orthorhombic lithium niobium chloride (LiNb$_3$Cl$_8$) (Cmce, orthorhombic) by DFT-r2SCAN → elastic constant (C11) 39.8 GPa, elastic constant (C12) 13.8 GPa, elastic constant (C13) 13.6 GPa, elastic constant (C22) 44.2 GPa, elastic constant (C23) 16.8 GPa, elastic constant (C33) 47.1 GPa